Computed values

crystal	symmetry	system	theory	remark	result
alpha-Si3N4	P31c	La on Si's site, on the 6c site with 4 N neighbours at a mean 1.74 Å	HSE06	this charge state isn't settled	nearest-neighbor La-N distance (charge state +3) 2.33 Å; distance of the La atom from the lattice site, charge +3 2.28 Å; nearest-neighbor La-N distance (charge state +2) 2.33 Å; distance of the La atom from the lattice site, charge +2 2.24 Å; nearest-neighbor La-N distance (charge state 0) 2.34 Å; distance of the La atom from the lattice site, charge 0 2.20 Å
dissociation step *CH3C(CH3)(O)NC(CH3)N → *CH3C(CH3)O + *CH3C(N)N on the (111) facet of Cu	-	-	RPBE//rev-vdW-DF2	not checked against measurements	reaction energy with each species adsorbed separately 0.59 eV